Calculated properties

r2SCAN+rVV10 gives the reaction MoO2(acac)2 → MoO(acac)2* + O* (MoO2(acac)2 = bis(acetylacetonato)dioxomolybdenum) on bare Cu(111) slab (1.48 nm² of surface per supercell) (remark: this method missed its lab check on barriers; the path was followed in a higher electronic state) a surface reaction barrier starting from the adsorbed state of 1.47 eV and a transition-state energy referenced to the reactants at infinite separation of -0.72 eV.
HSE06-D3(BJ)//r2SCAN+rVV10 predicts that the reaction Ru(chd)(CO)2* + H2 → RuH(CO)2(chd·H)* on hydroxylated monoclinic ZrO2(-111), with 4.5 bridging OH per nm², carrying the product of Ru(chd)(CO)3 → Ru(chd)(CO)2* + CO (1.33 nm² of surface per supercell) (remark: not checked against measurements; other bonds change too; the adsorbed and transition states count from slightly different forms of the surface; the reference surface relaxed to a lower form; the saddle may be that of another motion) has a surface reaction barrier starting from the adsorbed state of 0.88 eV.
ωB97M-V//r2SCAN+rVV10 gives the reaction Ru(dmbd)(CO)2* + H2 → RuH(CO)2(dmbd·H)* on a-HfO2 with 6.7 OH groups per nm² after chemisorption of Ru(DMBD)(CO)3 as Ru(DMBD)(CO)2* with loss of CO (1.19 nm² of surface per supercell) (remark: not checked against measurements; one patch of a glass that a learned potential made; the precursor's own reaction is doubtful) a surface reaction barrier starting from the adsorbed state of 1.92 eV, a transition-state energy referenced to the reactants at infinite separation of 1.79 eV and a ΔE_rxn (separated reactants → adsorbed products) of -0.62 eV.
optB88-vdW//r2SCAN+rVV10 predicts that the reaction Ru(acac)2(CO)* + H2 → RuH(acac)(CO)* + Hacac on amorphous TiO2 with 4.1 OH per nm², carrying the product of Ru(acac)2(CO)2 → Ru(acac)2(CO)* + CO (1.46 nm² of surface per supercell) (remark: not checked against measurements; one patch of a glass that a learned potential made) has a surface reaction barrier starting from the adsorbed state of 0.99 eV, a transition-state energy referenced to the reactants at infinite separation of 0.89 eV, a ΔE_rxn (separated reactants → adsorbed products) of 0.84 eV, an overall energy change of reaction from isolated reactants to isolated products of 1.43 eV and a by-product desorption energy of 0.59 eV.
HSE06-D3(BJ)//r2SCAN+rVV10 predicts that the reaction Si-H* + Hf(MeCp)2Me(OMe) → Si-Me* + HfH(MeCp)2(OMe) (Hf(MeCp)2Me(OMe) = methoxo(methyl)bis(methylcyclopentadienyl)hafnium) on H-terminated 4H-SiC(0001) (one H per surface Si atom) (0.98 nm² of surface per supercell) (remark: r2SCAN+rVV10 missed its lab check on barriers; a lower path may exist; on the hexagonally stacked one of this polytype's two terraces) has a surface reaction barrier starting from the adsorbed state of 2.44 eV and a transition-state energy referenced to the reactants at infinite separation of 1.62 eV.
RPBE//r2SCAN+rVV10 predicts that the reaction RuCpEt(CO)2 → Ru(C5H5)Et(CO)* + CO* (RuCpEt(CO)2 = dicarbonyl(cyclopentadienyl)(ethyl)ruthenium) on disordered RuO2/Ru(0001) with 3.8 OH nm⁻², a stand-in for ruthenium's native oxide (1.57 nm² of surface per supercell) (remark: r2SCAN+rVV10 missed its lab check on barriers; its electronic state is in doubt; one patch of a glass that a learned potential made) has a surface reaction barrier starting from the adsorbed state of 2.22 eV and a transition-state energy referenced to the reactants at infinite separation of 2.71 eV.
rev-vdW-DF2//r2SCAN+rVV10 predicts that the reaction C8H20NSi* → CH2* + C7H18NSi* at a full inhibitor layer of butyl(dimethylamino)dimethylsilane (bound by SiMe2(nBu)(NMe2) → SiC8H20N* + ½ H2; 2.0 per nm²) on bare Mo(110) slab (1.54 nm² of surface per supercell) (remark: r2SCAN+rVV10 missed its lab check on layers' densities and losses; an unconfirmed saddle) has an energy barrier to reaction of 0.26 eV.
RPBE//r2SCAN+rVV10 predicts that the reaction C2H3O2* + H2O → AcOH + OH* at a full inhibitor layer of acetic acid (bound by AcOH → C2H3O2* + ½ H2; 7.2 per nm²) on bare Pt(111) slab (1.67 nm² of surface per supercell) (remark: r2SCAN+rVV10 missed its lab check on layers' densities and losses; a higher saddle may lie on the way; includes a rearrangement of the surface) has a surface reaction barrier starting from the adsorbed state of 0.49 eV.